At the DFT-PBEsol level, a (100) slab of tetragonal TaZrSi (P4/nmm) (7.6 Å film) shows an E_surf of 2.65 J/m².
According to DFT-PBEsol, a (110) slab of tetragonal ZnRuZr2 (P4/mmm) (9.2 Å film) has an E_surf of 1.83 J/m².
According to r²SCAN+rVV10, Sn substituting for P in Zn2MnPN4 (Fmm2) (1 in 4) (remark: doubtful) has a calculated largest spacing between adjacent energy levels near the Fermi level of 0.440 eV.
At the r²SCAN+rVV10 level, a neutral tellurium vacancy (Vac_Te) (site 3 of 4) in orthorhombic VMo3Te8 (Pmm2) (24-atom cell) (remark: doubtful) shows a mean outward displacement of first-shell atoms from the defect site of 0.502 Å and a maximum displacement of a host atom from its unrelaxed position of 1.708 Å.
According to MACE-MPA-0 (machine-learned potential), a (101) slab of tetragonal Co2SrSb2 (I4/mmm) (12.0 Å film) has an E_surf of 0.80 J/m².
At the r²SCAN+rVV10 level, chromium on the copper site (Cr_Cu) in stannite-type CZTS (1 in 8) shows a M_tot per cell of 4.926 μ_B and a maximum local spin moment of 3.756 μ_B.
At the r²SCAN+rVV10 level, the (001) surface of NaMoF6 (Fm-3m) (12.6 Å film) shows a N(E) within ~0.2 eV of E_F of 0.370 states/eV per atom, a spin polarisation of the electronic states near the Fermi level of 100 % and a maximum local spin moment of 0.674 μ_B.
At the DFT-r2SCAN level, a neutral phosphorus vacancy (V_P) (site 2 of 5) in monoclinic Al3GaInP5 (Cm) (30-atom cell) shows a M_tot per cell of 1 μ_B and a maximum local spin moment of 0.075 μ_B.
At the r²SCAN+SOC level, magnesium on the titanium site (Mg_Ti) in cubic PdTi6Sb (Pm-3) (4.17% Mg) shows a N(E) within ~0.4 eV of E_F of 1.069 states/eV per atom.
According to AM05, a (001) slab of monoclinic V2TaN (C2/m) (5.6 Å film) has a work function of 2.80 eV.
According to DFT-r2SCAN, tantalum on the yttrium site (Ta_Y) in tetragonal Al4Pt3IrY2 (P-4m2) (1 in 8) (remark: doubtful: the result may have an error that comes from the set-up or the analysis) has a ⟨d_NN⟩ (dopant site, 16-fold coordination) of 3.232 Å.
According to DFT-r2SCAN, a (100) slab of tetragonal VNb4Ge3 (I4/mcm) (10.0 Å film) has a work function of 4.26 eV.
According to DFT-HSE06, a (110) film of Pt3Cu (about 10 Å thick ({100} on the underlying cubic axes), with Pd for the outermost Pt) has a N(E) within ~0.2 eV of E_F of 0.806 states/eV per atom.
At the DFT-HSE06 level, a (100) slab of orthorhombic TaBa2RbO5 (Immm) (4.0 Å film) shows a calculated bandgap of 3.33 eV.
At the CAM-B3LYP level, zinc on the beryllium site (Zn_Be) in wurtzite beryllium oxide (P6_3mc) (1 in 36) shows a calculated largest spacing between adjacent energy levels near the Fermi level of 12.33 eV and a calculated E_LUMO − E_HOMO of 12.33 eV. As measured, undoped BeO (P63mc) has a band gap of 10.6 eV.
At the DFT-HSE06 level, hexagonal Cr3Hf3As2P (P-6) shows a mean atomic volume of 14.9 A^3/atom.